niobium trialuminide (Al3Nb) [#139], tetragonal D0_22, Al excess of 0.2 at.% | r2SCAN + transition-state theory with r2SCAN vibrations (remark: this method missed its lab check on diffusion in compounds; leaves out a mechanism that could be faster; a lower path may exist) | Arrhenius activation energy at 300 °C of the net-transport (not tracer) diffusivity of Nb (in the basal plane): 4.62 eV | log10 of the net-transport (not tracer) diffusivity of Nb in cm²/s at 100 °C (in the basal plane): -64.3 | log10 of the net-transport (not tracer) diffusivity of Nb in cm²/s at 300 °C (in the basal plane): -42.5 | log10 of the net-transport (not tracer) diffusivity of Nb in cm²/s at 400 °C (in the basal plane): -36.4 | prefactor of the net-transport (not tracer) diffusivity of Nb (in the basal plane): 0.01 cm²/s | activation volume of the net-transport (not tracer) diffusivity of Nb (in the basal plane): 0.21 atomic volumes